Computed values

Cl substituting for Al at the metastable form of the coincidence interface of Al-terminated θ-CuAl2(001) with N-terminated WC-type TaN(0001) (substituting for Al 1.9 Å from the interface plane, one solute atom per 1.08 nm², matched at 3:15 surface cells, rotated by 15°, TaN strained by 0.1% and -3.7%) was studied in r²SCAN (remark: not checked against measurements; an idealized interface, with no sites tried inside the TaN; the clean interface may be only metastable; may depend strongly on the coverage; a lower structure may exist; the solute relaxes over 1 Å off that site), where its segregation energy from substitutional solution in the CuAl₂ bulk (negative when the solute is bound) equals -0.97 eV. Within r²SCAN, Pd substituting on the Cu site at the (211) twin interface in the θ phase CuAl₂ (Cu substitutional site, 0.7 Å off the boundary plane, 1 solute/0.74 nm²) (remark: not checked against measurements) is found to have a segregation energy from substitutional solution in the CuAl₂ bulk (negative when the solute is bound) of 0.05 eV.